4H-SiC (P63mc), interstitial F, 4H polytype, charge +1
functional: GGA-PBEsol
remark: rough, as an atom is too loosely held to be harmonic
stretching force constant between F and C (the nearest C): 11.1 eV/Å²
stretching force constant between F and Si (the nearest Si): 9.5 eV/Å²
stretching force constant between F and C (the 2nd nearest C): 6.2 eV/Å²
stretching force constant between F and Si (the 2nd to 3rd nearest Si): 3.2 eV/Å²